Computed values

With rev-vdW-DF2, we obtain for the band of the bend of OH bonded to two Hf (the lower in wavenumber of 2 such; 2 modes per cell) at the reacting site before the step O-H* + MoF6 → O-MoF5* + HF on hydroxylated (-111)-oriented monoclinic HfO2 surface with 2.3 × 10¹⁴ terminal and 2.3 × 10¹⁴ bridging OH per cm² (A_cell = 1.3 nm²) (remark: not checked against measurements; other bonds also changed, which the equation doesn't show) an infrared intensity (per cell, field normal to the surface) of 49 km/mol.
Calculations on a Zn atom (bonded to 4 O at 1.89 to 2.08 Å and 1 F at 2.18 Å; bonded to the added F; 6.6 Å into the amorphous InGaZnO4 from the interface) at Sn on Ga's site with added F (charge 0; 5.0 Å into the amorphous InGaZnO4 from the interface) in a stack of a-SiO2 on a-InGaZnO4 (model 2) with HSE06 ΔSCF (remark: atoms' shifts narrowly missed their lab check; one small model of the interface) yield a core-level Zn 2p binding-energy shift (relative to the mean line inside the amorphous InGaZnO4 without the defect) of -0.22 eV.